Simulation summary

Formula	Symmetry	Theory	avg. Bader charge (Eu) [e]	avg. Bader charge (Re) [e]	avg. Bader charge (O) [e]
orthorhombic EuReO4	Cmcm, orthorhombic	DFT (r2SCAN)	1.93	2.75	-1.17